Within vdW-DF2, a thin film exposing the (100) face of Mg-Pt-In compound MgPt2In (~8 Å thick ({110} of the parent tetragonal lattice), outermost In replaced by Sn) is found to have a work function φ of 4.1 eV. Within DFT (PBEsol), monoclinic Ru-Pt compound Ru5Pt3 (C2/m) is found to have a formation energy from the elements of 0.1 eV atom⁻¹.